Simulation summary

Formula & Symmetry & Case & Theory & Calculated energy gap [eV] \\
\hline
C2F6Se & P21/m & at 1.5 GPa & HSE06+D3 & 4.4 \\
Mg1 Mn2 O8 & P$\bar{3}$m1 & - & HSE06+D3(BJ) & 2.8 \\